{"formula": "La3PtN", "sg": "Pnma", "xc": "DFT-r2SCAN", "interband ε2 (0.5 eV)": 54, "interband ε2 (0.75 eV)": 34, "interband ε2 (1 eV)": 30, "interband ε2 (1.25 eV)": 24, "interband ε2 (1.5 eV)": 16, "interband ε2 (2 eV)": 11}
{"formula": "alpha-VIr", "sg": "Cmmm", "xc": "DFT-r2SCAN", "remark": "metallic, and in good metals electrons carry most of the heat", "electronic thermal conductivity by Wiedemann Franz at 300 K [W/(m K)]": 41, "bulk over shear modulus": 2.12, "longitudinal sound speed [km/s]": 5.54, "transverse sound speed [km/s]": 2.98, "mean sound speed [km/s]": 3.33, "Debye temperature [K]": 415, "minimum lattice thermal conductivity [W/(m K)]": 1.1}
{"formula": "Rb2CePuS4", "sg": "P2/m", "xc": "r2SCAN+rVV10", "net magnetic moment [μB per atom]": 0.50}
{"formula": "NbNi2Te3", "sg": "P21/m", "xc": "r2SCAN+rVV10", "states at the Fermi level per eV per atom of its element (Ni 3d)": 0.56, "states at the Fermi level per eV per atom of its element (Nb 4d)": 0.46, "states at the Fermi level per eV per atom of its element (Te 5s)": 0.007, "states at the Fermi level per eV per atom of its element (Te 5p)": 0.28}
{"formula": "Mg7Zr", "sg": "P-6m2", "xc": "DFT-r2SCAN", "permittivity at 633 nm (ε1)": -13, "permittivity at 633 nm (ε2)": 19}
{"formula": "Cs2KRuCl6", "sg": "Fm-3m", "xc": "r2SCAN+rVV10", "volume [Å³ per atom]": 29.5}
{"formula": "Sr2Pt", "sg": "Pnnm", "xc": "DFT-r2SCAN", "plasma frequency [eV]": 1.52, "rms Fermi velocity [×10⁵ m/s]": 3.55, "resistivity times mean free path [×10⁻¹⁶ Ω m²]": 85.8, "lowest plasma frequency [eV]": 1.41, "highest plasma frequency [eV]": 1.68, "resistivity times mean free path along best axis [×10⁻¹⁶ Ω m²]": 82.4}
{"formula": "Na2LaPuS4", "sg": "P2/m", "xc": "DFT-r2SCAN", "effective density of valence states at 300 K [per cm³]": 2.2e+20, "distance to the next valence band of its spin [eV]": 0.00, "distance to the valence top of the other spin [eV]": 1.57}